Simulation summary

Y3Co7B2 (space group R-3m, #166) by DFT-r2SCAN -> (ρλ)_max (worst transport axis) 51.5 ×10⁻¹⁶ Ω m²
Sc3RuAl3Ge2 (space group P-62m, #189) by DFT-r2SCAN -> Drude plasma frequency 1.94 eV, RMS Fermi velocity 3.36 ×10⁵ m/s, product of resistivity and mean free path 44.7 ×10⁻¹⁶ Ω m², lowest free-carrier plasma energy 1.66 eV, maximum plasma energy ħω_p 2.41 eV, resistivity–mean free path product along the best axis 29.0 ×10⁻¹⁶ Ω m²
SrAlP (space group Pnma) by DFT-r2SCAN -> reflectance at a wavelength of 450 nm 39 %, reflectance at a wavelength of 550 nm 37 %, reflectance at a wavelength of 633 nm 37 %, reflectance at a wavelength of 650 nm 36 %
CaNiSb2 (space group P4/nmm, #129) by DFT-r2SCAN -> calculated band gap 0.00 eV